According to CCSD(T)//ωB97X-D3(BJ), the gas-phase dissociative electron attachment e⁻ + MoO(NMe2) → Mo(NMe2) + O⁻ (remark: not checked against measurements; some of this molecule's thresholds have a large triples correction) has a thermochemical reaction threshold ΔE(0 K) of 5.44 eV.
According to B2GP-PLYP-D3(BJ)//ωB97X-D3(BJ), the polar dissociation of an isolated MoOF molecule to MoO⁺ and F⁻ by electron impact (remark: not checked against measurements; a ground state's spin is unsure) has a thermochemical reaction threshold ΔE(0 K) of 10.08 eV.
At the PBEsol on r²SCAN geometries level, an extra Mo atom in amorphous Ti42Si8N50 (relaxed from the largest voids, mean over sites) (remark: not checked against measurements; a learned potential made the glass) shows a formation energy in the Mo-rich limit (bulk Mo reference) of 0.41 eV.
At the GGA-PBEsol level, the band of the O-H stretch of OH bonded to two Al (the higher in wavenumber of 2 such; 3 modes per cell) at the reacting site before the step O-H* + SiMe2(NMe2)2 → O-SiMe2(NMe2)* + HNMe2 on OH-terminated α-Al2O3(0001) with 15.3 bridging OH nm⁻² (1.4 nm² cell) (remark: such values missed their lab check in r2SCAN+rVV10) shows an intensity-weighted mean harmonic frequency of 3757 cm-1.
According to HSE, O vacancy decorated with 2 Cl atoms near the amorphous Al2O3/amorphous InGaZnO4 interface (0.6 Å into the amorphous Al2O3 from interface 1) (remark: one site in one model; shallow levels aren't counted) has an equilibrium charge state for E_F = E_VBM of a-InGaZnO4 of 2 e and a charge state of lowest formation energy at the conduction band minimum of amorphous InGaZnO4 of 0.00 e.
At the r²SCAN+rVV10 level, AlEt3 adsorbed on hydroxylated monoclinic ZrO2(-111), with 4.5 bridging OH per nm² (coverage 0.75 per nm², intact) (remark: a bond of the surface opens) shows a slab deformation energy of 0.77 eV, an adsorbate deformation energy of 0.72 eV, an adsorbate-surface interaction energy E_int at the adsorbed geometry of -3.73 eV and a nonlocal correlation contribution to the adsorption energy (dispersion) of -0.54 eV.
At the r²SCAN-D4//ωB97X-D3(BJ) level, the gas-phase dissociation RuCl4 → RuCl3 + Cl (remark: not checked against measurements; a ground state's spin is unsure) shows a BDE at 0 K of 2.61 eV.
At the ωB97M-V//r²SCAN+rVV10 level, acetylacetone (enol) adsorbed on α-cristobalite SiO2(101) with 4.9 Si-CH3 per nm² (coverage 0.61 per nm², reacted: C6H11O2 (with CH3 from the surface, on Si), 1 O-H bond opened and 1 O-H bond formed) (remark: not checked against measurements; other products may be lower) shows a reactive adsorption energy from the gas (negative if exothermic) of -1.08 eV.
According to harmonic transition-state theory on optB88-vdW//rev-vdW-DF2, the formation of 2 H* from surface-bound H2 on the (111) facet of Rh with CH2CHCH2 already adsorbed at an areal density of 3.0 nm⁻² (1.01 nm² cell) (remark: the same calculation in rev-vdW-DF2 missed its lab check on clean surfaces' barriers) has a log10 of the backward rate constant in site⁻¹ s⁻¹ at 300 °C and unit coverages of 7.9 and a log10 of the reactive uptake coefficient at 300 °C, excluding site blocking by the layer of -0.2.
At the r²SCAN+rVV10 level, the reaction N-Hf(NEtMe)3* + NH3 + NH3 → N-Hf(NH2)(NEtMe)2* + HNEtMe + NH3 (co-reactant's ligand exchange; following N-H* + Hf(NEtMe)4 → N-Hf(NEtMe)3* + HNEtMe; the grafted Hf is bonded to one NH and one NH2 of the surface) on β-Si3N4(0001) with mixed NH2 (6.0 per nm²) and NH (6.0 per nm²) termination (1.50 nm² cell) shows a ZPE contribution to the surface reaction barrier E_a, referenced to the adsorbed reactant of -0.18 eV, a zero-point vibrational energy (ZPVE) correction to the TS energy, relative to the separated reactants of 0.03 eV, a zero-point correction to the co-adsorption energy of both molecules before reaction of 0.21 eV and a difference in zero-point energy between the separated products and the separated reactants (products minus reactants) of 0.08 eV.
At the PBE0-D3(BJ)//ωB97X-D3(BJ) level, gaseous Sc(SH) (name: (sulfanyl)scandium) (remark: not checked against measurements) shows a first VDE of the corresponding monoanion of 1.06 eV.
At the ωB97X-D3(BJ) level, gaseous BH2I⁺ (doublet, cation of: iodoborane) shows a distance between the central B atom and a coordinating H atom of 1.186 Å, a B–I separation of 2.128 Å, a bond angle ∠(H–B–H) of 132 degrees and a H–B–I interatomic angle of 114 degrees.